DFT results

compound	space group	case	method	remark	result
hexagonal La2O3	P-3m1	Si on La's site	PBE0	-	metastable (+/0) CTL above the VBM 5.15 eV; metastable (0/-) CTL above the VBM 4.94 eV
indium gallium zinc oxide	P2/m, no. 10	pair made of a gallium vacancy and substitutional magnesium on the zinc site, chemically ordered alloy	DFT-r2SCAN	-	metastable (-/2-) CTL above the VBM 0.57 eV; metastable (2-/3-) CTL above the VBM 0.97 eV
monoclinic zirconium(IV) oxide	P2$_1$/c, no. 14	zirconium–oxygen divacancy	DFT-HSE06	the host may rearrange around v_O–v_Zr(0)	metastable (0/-) CTL above the VBM 1.95 eV; metastable (0/-) CTL below the CBM 3.26 eV
alpha-Al2O3	R-3c	La on Al's site next to interstitial O	DFT-r2SCAN	-	metastable (0/-) CTL above the VBM 3.81 eV; metastable (-/2-) CTL above the VBM 3.07 eV
hafnium(IV) oxide	Pca2$_1$, no. 29	substitutional magnesium on the hafnium site	DFT-r2SCAN	the host may rearrange around Mg_Hf(0)	metastable (0/-) CTL above the VBM 0.16 eV
germanium-I	-	pair made of substitutional bismuth and substitutional arsenic	DFT-HSE06	-	metastable (2+/+) CTL above the VBM 0.43 eV; metastable (2+/+) CTL below the CBM 0.32 eV; metastable (+/0) CTL above the VBM 0.20 eV; metastable (+/0) CTL below the CBM 0.54 eV
hexagonal gallium mononitride	-	pair made of a fluorine interstitial defect and substitutional carbon on the nitrogen site	DFT-r2SCAN	C_N–F_i can rearrange into a lower defect	metastable (0/-) CTL above the VBM 1.71 eV; metastable (-/2-) CTL above the VBM 0.93 eV
ordered Hf$_{0.5}$Zr$_{0.5}$O$_2$	Pc, no. 7	pair made of substitutional scandium on the hafnium site and substitutional aluminum on the zirconium site, chemically ordered alloy	DFT-r2SCAN	the host may rearrange around Al_Zr–Sc_Hf(0); Al_Zr–Sc_Hf can rearrange into a lower defect	metastable (+/0) CTL above the VBM -0.28 eV; metastable (0/-) CTL above the VBM 0.67 eV
sinoite (disilicon dinitride oxide)	-	oxygen antisite on the nitrogen site	DFT-r2SCAN	-	metastable (+/0) CTL above the VBM 3.91 eV; metastable (0/-) CTL above the VBM 3.85 eV; metastable (-/2-) CTL above the VBM 5.70 eV
zinc-blende aluminium arsenide	F-43m, no. 216	pair made of a hydrogen interstitial defect and substitutional carbon on the arsenic site	DFT-r2SCAN	-	metastable (0/-) CTL above the VBM 1.79 eV; metastable (-/2-) CTL above the VBM 1.02 eV
beta-Ga2O3	C2/m	Al on Ga's site next to S on O's site	DFT-HSE06	Al_Ga–S_O(+6) can rearrange into a lower defect; Al_Ga–S_O(+6) may not be converged; the host may rearrange around Al_Ga–S_O(+6)	metastable (6+/5+) CTL above the VBM 0.90 eV; metastable (6+/5+) CTL below the CBM 3.28 eV
HfSiO4	I41/amd	interstitial H	DFT-r2SCAN	-	metastable (+/0) CTL above the VBM 5.11 eV; metastable (0/-) CTL above the VBM 2.61 eV
α-quartz silicon(IV) oxide	P3$_2$21, no. 154	pair made of a potassium interstitial defect and substitutional aluminum on the silicon site	DFT-HSE06	the host may rearrange around Al_Si–K_i(-2); some electrons of Al_Si–K_i(-2) may be the host's own	metastable (-/2-) CTL above the VBM 5.90 eV; metastable (-/2-) CTL below the CBM 1.89 eV
zircon-type ZrSiO$_4$	-	pair made of a silicon vacancy and substitutional fluorine on the oxygen site	DFT-HSE06	F_O–v_Si can rearrange into a lower defect	metastable (0/-) CTL above the VBM 2.92 eV; metastable (0/-) CTL below the CBM 3.53 eV; metastable (-/2-) CTL above the VBM 2.52 eV; metastable (-/2-) CTL below the CBM 3.93 eV; metastable (2-/3-) CTL above the VBM 2.52 eV; metastable (2-/3-) CTL below the CBM 3.93 eV
zinc-blende cadmium(II) telluride	-	pair made of substitutional phosphorus on the tellurium site and substitutional phosphorus on the tellurium site	DFT-HSE06	the host may rearrange around P_Te–P_Te(0)	metastable (0/-) CTL above the VBM 0.59 eV; metastable (0/-) CTL below the CBM 0.93 eV
beta-trisilicon tetranitride	-	pair made of substitutional oxygen on the nitrogen site and substitutional oxygen on the nitrogen site	DFT-r2SCAN	-	metastable (2+/+) CTL above the VBM 3.11 eV; metastable (+/0) CTL above the VBM 1.81 eV; metastable (0/-) CTL above the VBM 3.84 eV
anatase titanium(IV) oxide	I4$_1$/amd, no. 141	pair made of substitutional yttrium on the titanium site and substitutional aluminum on the titanium site	DFT-r2SCAN	-	metastable (0/-) CTL above the VBM 0.51 eV; metastable (-/2-) CTL above the VBM 0.43 eV
tetragonal SrTiO3	I4/mcm	Ti vacancy	DFT-r2SCAN	sensitive to the host's soft mode; the perfect host can distort, which the reference lacks; v_Ti can rearrange into a lower defect	metastable (-/2-) CTL above the VBM 0.69 eV; metastable (2-/3-) CTL above the VBM 0.67 eV; metastable (3-/4-) CTL above the VBM -0.08 eV
alpha-quartz GeO2	P3121	Al on Ge's site next to Al on Ge's site	DFT-HSE06	the host may rearrange around Al_Ge–Al_Ge(0)	metastable (0/-) CTL above the VBM 1.47 eV; metastable (0/-) CTL below the CBM 4.00 eV
h-boron nitride	P6$_3$/mmc, no. 194	pair made of a hydrogen interstitial defect and substitutional carbon on the boron site	DFT-r2SCAN	-	metastable (2+/+) CTL above the VBM 1.58 eV; metastable (+/0) CTL above the VBM 0.02 eV